Computed values

We ran r2SCAN on Ru substituting for Ni at the coincidence interface of Si-terminated NiSi2(111) with O-terminated α-quartz SiO2(0001) (solute at the most open of the Ni sites, 0.88 nm² of interface per solute, matching 7:4 surface unit cells, rotated 19.1°, SiO2 at 2.4% and 2.4% strain) (remark: not checked against measurements; an idealized interface, with no sites tried inside the SiO2; the partner has distorted) and found that its solute binding energy relative to a substitutional site in bulk NiSi2, negative if bound is 0.71 eV. We ran r2SCAN on Ru on the Si sublattice at the Σ5 (310)[001] symmetric tilt GB of NiSi2 with the fluorite structure (substitutional at the most compressed Si site, one solute per 0.92 nm²) (remark: not checked against measurements) and found that its solute binding energy relative to a substitutional site in bulk NiSi2, negative if bound is 1.13 eV.